Calculated properties

Sr3ScTi2O9 in P-3m1, trigonal, F_O center (next to 2 Ti), substitution level 1/18 | HSE12s | density of states within about 0.4 eV of the Fermi level: 0.228 states/eV per atom
hP12-tungsten diboride in P6_3/mmc, hexagonal, Au_W center, 25% Au doping | rMS-RPBEl | density of states within about 0.4 eV of the Fermi level: 0.266 states/eV per atom
TiNbMoAl2 in P-1, triclinic | DFT-r2SCAN | density of states within about 0.4 eV of the Fermi level: 0.693 states/eV per atom | energy of mixing from Ti2MoAl2 and Nb2MoAl2 in the C2/m structure: 0.587 meV/atom
MgMnP in P4/nmm, tetragonal, Ag_Mg center, substitution level 1/8 | DFT-PBEsol | density of states within about 0.4 eV of the Fermi level: 0.544 states/eV per atom | spin polarisation near the Fermi level: -17.36 % | net spin moment of the cell: 12.54 μB | largest spin moment on one atom: 1.587 μB
La2Ru2Al in Immm, neutral Al vacancy, 35-atom cell | DFT-r2SCAN | density of states within about 0.4 eV of the Fermi level: 0.607 states/eV per atom
L12 Pt3In in Pm-3m, Pb substituting for In, 25% Pb | rev-vdW-DF2 | density of states within about 0.4 eV of the Fermi level: 0.625 states/eV per atom
CrFe4Ir in F-43m, cubic | DFT-HSE06 | density of states within about 0.4 eV of the Fermi level: 0.600 states/eV per atom | spin polarisation near the Fermi level: -10.82 % | largest spin moment on one atom: 3.608 μB
ZrWMo2S8 in P-6m2, hexagonal | GFN1-xTB (tight binding) (remark: doubtful: it relaxed to a cell whose proportions differ from the given one's by over 8%) | density of states within about 0.4 eV of the Fermi level: 0.167 states/eV per atom
Cs2TaBr6 in Fm-3m, cubic, Ta_i⁰ center, supercell of 36 atoms | r2SCAN+SOC | density of states within about 0.4 eV of the Fermi level: 0.534 states/eV per atom
1T-palladium ditelluride, Hf_Pd center, substitution level 1/9 | DFT-PBEsol | density of states within about 0.4 eV of the Fermi level: 0.457 states/eV per atom
tungsten mononitride in P6_3mc, hexagonal | DFT-r2SCAN | density of states within about 0.4 eV of the Fermi level: 0.362 states/eV per atom
Nb4GeSe8 in P-1, triclinic, v_Se⁰ center (site 1 of 4), supercell of 26 atoms | DFT-HSE06 | density of states within about 0.4 eV of the Fermi level: 0.274 states/eV per atom
VFeCoGa in F-43m, neutral Co vacancy, 32-atom cell | DFT-r2SCAN (remark: doubtful) | density of states within about 0.4 eV of the Fermi level: 0.617 states/eV per atom | spin polarisation near the Fermi level: 6.83 % | net spin moment of the cell: 7.247 μB | largest spin moment on one atom: 2.025 μB
IrPtSi in F-43m, cubic | DFT-HSE06 | density of states within about 0.4 eV of the Fermi level: 0.257 states/eV per atom
Ba2Ti5O9 in P4/mmm, tetragonal, H_i⁰ center, supercell of 32 atoms | HSE12s | density of states within about 0.4 eV of the Fermi level: 0.214 states/eV per atom
HfNbTi3C5 in I4mm | r2SCAN+rVV10 | density of states within about 0.4 eV of the Fermi level: 0.210 states/eV per atom
Sr4MoVO8 in Cmmm, orthorhombic | optPBE-vdW | density of states within about 0.4 eV of the Fermi level: 0.304 states/eV per atom | spin polarisation near the Fermi level: 42.32 % | largest spin moment on one atom: 1.222 μB
Rh2ZnSn4 in R-3m, rhombohedral | DFT-HSE06 | density of states within about 0.4 eV of the Fermi level: 0.340 states/eV per atom
Hf3AuN in R-3m, rhombohedral, P_N center, substitution level 1/7 | DFT (LDA) | density of states within about 0.4 eV of the Fermi level: 0.553 states/eV per atom
SrCaGaSi in Amm2, orthorhombic, Sc_Ca center, substitution level 1/7 | DFT-r2SCAN | density of states within about 0.4 eV of the Fermi level: 0.351 states/eV per atom
MgMnSn in P4/nmm, tetragonal, Pb_Sn center, substitution level 1/8 | DFT-PBEsol | density of states within about 0.4 eV of the Fermi level: 0.653 states/eV per atom | spin polarisation near the Fermi level: -22.47 % | net spin moment of the cell: 18.79 μB | largest spin moment on one atom: 2.573 μB
Zr4MoIr3 in I4/mmm, tetragonal, v_Zr⁰ center, supercell of 32 atoms | vdW-DF2 | density of states within about 0.4 eV of the Fermi level: 0.489 states/eV per atom
Hf3PdNiCuAl3 in P-6, hexagonal | DFT-HSE06 | density of states within about 0.4 eV of the Fermi level: 0.414 states/eV per atom
Nb3Mo2CrC4N2 in C2/m, monoclinic | DFT-PBEsol (remark: not the ground state; doubtful) | density of states within about 0.4 eV of the Fermi level: 0.500 states/eV per atom | energy of mixing from Nb3Mo2CrN6 and Nb3Mo2CrC6 in the C2/m structure: -18.84 meV/atom
Ta7VCr2Rh2 in Cm, monoclinic | DFT-PBEsol | density of states within about 0.4 eV of the Fermi level: 0.713 states/eV per atom | shear modulus (Hill average): 81.50 GPa | Young's modulus (Hill average): 219.2 GPa | highest zone-centre vibration of the computed cell: 268.4 cm⁻¹ | energy of mixing from V4CrRh and Ta4CrRh in the Cmmm structure: 23.47 meV/atom | Poisson's ratio (Hill average): 0.345
MgNiSi3 in I4mm, tetragonal, Si_Mg⁰ center, supercell of 25 atoms | DFT (LDA) | density of states within about 0.4 eV of the Fermi level: 0.308 states/eV per atom
B11 TiAg in P4/nmm, tetragonal, Sc_Ti center, substitution level 1/16 | DFT-PBEsol | density of states within about 0.4 eV of the Fermi level: 0.572 states/eV per atom
Ru7Co5 in P3m1, trigonal | DFT-PBEsol (remark: not the ground state) | density of states within about 0.4 eV of the Fermi level: 1.075 states/eV per atom | spin polarisation near the Fermi level: -7.69 % | largest spin moment on one atom: 1.400 μB
Pt6Al5In3Si in R3 | MS-B86bl | density of states within about 0.4 eV of the Fermi level: 0.188 states/eV per atom | energy of mixing from Pt6In8Si and Pt6Al8Si in the R-3 structure: 44.72 meV/atom
SrAu11Cu in P-1, neutral Au vacancy (next to 10 Au), 26-atom cell | DFT-r2SCAN | density of states within about 0.4 eV of the Fermi level: 0.255 states/eV per atom
CaPd2Sn in Pmmn | DFT-PBEsol | density of states within about 0.4 eV of the Fermi level: 0.424 states/eV per atom
La2Pt3InGa4 in P-4m2, neutral Pt interstitial, 30-atom cell | DFT-PBEsol | density of states within about 0.4 eV of the Fermi level: 0.507 states/eV per atom